DFT results

Task: estimate the r²SCAN result for Ru5Pt [Amm2].
Answer: dip position in the reflection spectrum 660 nm and reflectance at the dip minimum 70 %

Task: estimate the r²SCAN result for Ti2Al3 [Fdd2].
Answer: shortest Al–Al distance 2.66 angstrom and nearest-neighbour Ti–Al distance 2.68 angstrom

Q: What does r²SCAN give for Fe6GaAl5 [Cmmm]?
A: The Al 3p orbital occupancy per atom is 2.5 and the aluminum 3p band centre (filled states only, Fermi level at zero) is -4.32 eV.

Task: estimate the r²SCAN result for Ag5Zn2 [C2/c].
Answer: volume per atom 16 Å3/atom